First-principles data

With HSE06 on r²SCAN+rVV10 geometries, we obtain for 4-layer GaS with AbbA CaaC BccB CbbC stacking (registry given bottom first, anions in caps) (remark: not checked against measurements) a mean electrostatic potential at layer 2's atoms minus layer 1's (from the bottom) of 14.0 mV, a mean electrostatic potential at layer 3's atoms minus layer 2's (from the bottom) of 7.3 mV and a mean electrostatic potential at layer 4's atoms minus layer 3's (from the bottom) of -7.0 mV.